Computed values

| Formula | Space group | System | Functional | Remark | Result |
|---|---|---|---|---|---|
| In4 Mn1 S8 Sn1 | R3m | - | PBEsol | not the ground state | lattice constant a 7.750 Å; lattice parameter c 17.61 Å |
| N3 Nb2 Ta1 | P-3m1 | substitutional P impurity at the N site (site 4 of 4), 1/24 substitution | HSE06 | - | density of states within about 0.4 eV of the Fermi energy 0.156 states/eV per atom |
| Co1 Fe1 Ni1 Pt1 | R3m | (11-20)-oriented surface, 6.5-Å-thick slab | PBEsol | - | mean NN distance 2.395 Å; film thickness measured between the outermost atomic centers 5.369 Å; shortest interatomic contact 2.275 Å |
| As1 Be2 P3 Si2 | C2 | - | PBEsol | - | mean atomic volume 17.1 Å³/atom |
| Ba3 O9 Sr1 Ta2 | P-3m1 | substitutional C impurity at the O site (6-fold site), doped with 11.1% carbon | M06-SX | doubtful: differences from other cells or methods may come from unequal k-meshes, smearings or other settings | largest atomic spin magnetic moment 0.754 μ_B |
| Al4 As1 P1 Sb2 | Cm | (010)-oriented surface, 10.4-Å-thick slab | r2SCAN | - | electron affinity χ 4.39 eV |
| Cu1 Ni1 Zr4 | I422 | - | EAM (force field) | - | mean atomic volume 17.9 Å³/atom |
| MgIn₂O₄ (magnesium indium oxide) | Imma | - | HSE06 | - | calculated maximum bandgap in the neighbourhood of the Fermi energy 2.980 eV; calculated energy gap between occupied and unoccupied states 2.980 eV |
| Hg1 S2 Se1 Zn2 | P3m1 | (11-20)-oriented surface, 6.0-Å-thick slab | SCAN+rVV10 | - | ionization potential 6.02 eV |
| Zr3Ir | C2 | - | r2SCAN | - | lattice constant a 12.20 Å; b 10.77 Å; lattice parameter c 5.724 Å |
| Ge3 Mo2 Si1 | Cm | (010)-oriented surface, 9.8-Å-thick slab | vdW-DF3-opt1 | - | work function Φ 4.83 eV |
| As1 Ga2 In5 P6 | P1 | neutral vacancy on the In sublattice (site 2 of 5), pure-element reservoirs, 28-atom supercell | PBEsol | - | ΔEf 4.13 eV |